Computed values

* LiBH4 [P213]: rev-vdW-DF2 E_f -0.33 eV per atom; vs observed: LiBH4 (Pnma): formation enthalpy = -190.5 kJ/mol
* tetragonal BeMn2 [I4/mcm]: r²SCAN magnetic moment per atom 0.00 μ_B/atom
* defect chalcopyrite magnesium gallium selenide: r2SCAN+rVV10 highest zone-centre vibrational wavenumber excluding the longitudinal-optical (LO) shift 291 cm-1, strongest Raman mode frequency 135 cm-1, Raman scattering efficiency of the strongest peak above 50 cm⁻¹ 2038.4 10⁻⁹ per cm and steradian, Raman efficiency summed over all non-longitudinal modes above 50 cm⁻¹ 3652.2 10⁻⁹ per cm and steradian, integrated intensity of the dominant Raman line normalised to the sum over all lines above 50 cm⁻¹ (LO lines excluded) 56 %
* orthorhombic AgAuCs3I5 [Pnma]: HSE computed bandgap energy 3.38 eV
* rhombohedral BaRaS2 [R-3m]: r²SCAN hole effective mass in the heaviest direction 1.04 m₀, vertical energy spacing from the valence band edge to the next band below 0.00 eV, smallest direct gap between the first and second conduction bands near the band edge 2.78 eV, minimum splitting between the top two valence bands near the VBM 0.00 eV
* monoclinic C15KN15Pt7 [C2]: HSE computed minimum direct band gap 4.11 eV, computed SOC-corrected band gap 3.74 eV
* hexagonal AlC2PTi4 [P-6m2]: GGA-PBEsol computed bandgap energy 0.00 eV
* tetragonal HgSiTe4Zn [I-4]: HSE06 with spin-orbit coupling difference between the direct and fundamental band gaps (HSE06+SOC) 0.04 eV, Eg(HSE06) − Eg(HSE06+SOC) 0.29 eV
* orthorhombic Cl6Pb2Sn [Pnma]: r2SCAN+rVV10 volume per atom 25.8 Å³/atom
* La2AcNpO8 [Cmcm]: r²SCAN magnetic moment per atom 0.00 μ_B/atom
* rhombohedral LaScZr [R3m]: r²SCAN volume per atom 27.4 Å³/atom
* tetragonal NaPZn [P4/nmm]: r²SCAN larger of the average electron and hole effective masses 0.45 m₀
* cubic BaLiP [P2_13]: r2SCAN+rVV10, averaged at 300 K ⟨mh*⟩ 1.23 m₀
* tetragonal AsNbO5 [P4/n]: r²SCAN volume per atom 12.6 Å³/atom
* monoclinic HoNb21O54 [P2]: r²SCAN crystallographic density Dx 4.67 g/cm³, energy relative to the most stable decomposition products 24 meV per atom
* orthorhombic zinc selenocyanate (Zn(SeCN)2) [Fdd2]: r²SCAN (remark: without LO-TO splitting) ω_max(Γ) 2197 cm-1
* orthorhombic S2Sc3Si [Immm]: r²SCAN ρ(300 K) 17.4 μΩ·cm
* trigonal KS4ScZn2 [P-3m1]: r²SCAN volume per atom 21.3 Å³/atom
* defect chalcopyrite cadmium thiogallate: HSE computed minimum direct band gap 3.37 eV; vs observed: smallest direct gap = 3.44 eV (optical absorption)
* Ba2AgO2Cl2 [I4/mmm]: r2SCAN with the coupling to phonons electronic specific heat coefficient γ calculated with r2SCAN 2.08 mJ/(mol K²)
* tetragonal CuNiZn [I4mm]: r²SCAN ρ(300 K) 3.8 μΩ·cm
* tetragonal copper(I) iodide (CuI) [P4/nmm]: r2SCAN+D4 magnetic moment per atom 0.00 μ_B/atom
* TlPbLaCl6 [P-6]: r2SCAN+rVV10 (remark: without LO-TO splitting) ω_max(Γ) 253 cm-1
* Ti2NbO2N3 [Cmc21]: r²SCAN E_f -2.10 eV per atom